DFT results

r²SCAN on r²SCAN+rVV10 geometries run on vacuum-separated Hf0.5Zr0.5O2 (100) slab containing 6 cation layers and constructed from the monoclinic structure (space group P21/c), Hf and Zr in alternate planes, with 1 HF taken up on each face per 27 Å² cell (remark: not checked against measurements) finished: surface formation energy (mean of both faces, relative to the crystal and free HF at 0 K) = 0.5 J m⁻², energy above the monoclinic bulk (space group P21/c), with HF referenced to the free molecule at 0 K = 132.4 meV per cation, adsorption energy per HF relative to the bare film (negative if favorable) = -2.349 eV